{"compound": "In2Co", "space_group": "P4/mmm, No. 123", "method": "HSE06", "formation energy [eV per atom]": 0.20}
{"compound": "Na3MoO3F3", "space_group": "R3", "system": "-3% biaxial strain in the (0001) plane", "method": "PET-OMat-S (machine-learned potential)", "energy relative to the unstrained cell [meV/atom]": 7.020, "mean in-plane stress, positive in tension [GPa]": -2.819}
{"compound": "TaNbS3Se", "space_group": "P3m1, No. 156", "method": "LDA", "volume [Å³ per atom]": 18.5}
{"compound": "Al2Ag2La", "space_group": "I4/mmm, No. 139", "method": "LDA", "lowest optical phonon at the zone centre (negative if imaginary) [cm⁻¹]": 61.96}
{"compound": "NbLi3S3Te", "space_group": "R3m, No. 160", "system": "(0001)-plane biaxial strain: +2%", "method": "DSH", "theoretical band gap [eV]": 4.39}
{"compound": "HfVS4", "space_group": "P-6m2, No. 187", "method": "rVV10", "formation energy [eV per atom]": -1.16}
{"compound": "ZnAu2Pd2", "space_group": "I4/mmm, No. 139", "method": "PET-OMat-S (machine-learned potential)", "remark": "without LO-TO splitting", "highest zone-center phonon frequency [cm⁻¹]": 203}
{"compound": "VCu2CsS4", "space_group": "Ama2, No. 40", "method": "PET-OMAD-S+D3(BJ) (machine-learned potential)", "volume [Å³ per atom]": 21.2}
{"compound": "chalcopyrite SnZnN2", "system": "uniaxial strain ε = +1% along [001]", "method": "PBEsol", "energy relative to the unstrained cell [meV/atom]": 0.440, "uniaxial stress, positive in tension [GPa]": 1.121}
{"compound": "AlNiGe", "space_group": "F-43m, No. 216", "system": "under 16 GPa pressure", "method": "HSE06", "theoretical band gap [eV]": 0.00}
{"compound": "GaCsPH", "space_group": "P3m1, No. 156", "method": "WC", "theoretical smallest direct gap [eV]": 1.237}
{"compound": "V8MoWAl2", "space_group": "I4/mmm", "method": "WC", "remark": "doubtful: it includes the strain energy of another functional's geometry", "energy of mixing from V4MoAl and V4WAl in the P4/mmm structure [meV/atom]": 0.826}